Hg4Hf4N3 [P-6m2] by r2SCAN meta-GGA -> volume 17.1 Å³ per atom
Pd2Pr2Ca [C2/m] by r2SCAN meta-GGA (remark: 4f moments left out) -> net magnetic moment 0.12 μB per atom
TiBaRa2O5 [Fmmm] by r2SCAN meta-GGA -> computed least direct gap 3.07 eV
Cu4NpSi2 [Cmmm] by r2SCAN meta-GGA -> formation energy -0.32 eV per atom
H/I-terminated Si(111) (H:I = 2:1, ε = −2.5%) by DFT (PBEsol) -> grafting energy -0.271 eV per site
doped diamond (C) sample (dopant Be, dopant density 10^19/cm³, growth temp. 1700 °C) by r²SCAN (remark: an upper limit) -> log10 of the compensating charge per cm³ 12
AuBaAs [P6_3/mmc], (10-12) surface by r²SCAN+rVV10 -> work function 3.12 eV
FeNi2Se4 [C2/m] by r2SCAN meta-GGA -> largest atomic moment 3.31 μB, magnetisation 0.16 T, size of the spin polarisation at Fermi level 62 %, lead of parallel spins over the best other order 25 meV per magnetic atom
MoS2-based alloy (WS2 fraction: 20%, dopant: Nb, doping level: 10^17.5/cm³, growth temp.: 1025 °C, anion share: 0.7) by r²SCAN (remark: in holes, at the solubility limit) -> log10 of the doping limit per cm³ 20.77
KIn3S4 [I422] by HSE06 hybrid DFT -> computed least direct gap 2.66 eV
Ca3Li2S4 [R-3m] by HSE06 hybrid DFT -> computed band gap 3.77 eV
CaLaI5 [P2/m] by r²SCAN+rVV10 -> net magnetic moment 0.00 μB per atom